When ordered PtTe0.5Se0.5 (space group P4/mmm) is calculated with DFT (PBEsol), the energy of formation is -0.1 eV/atom.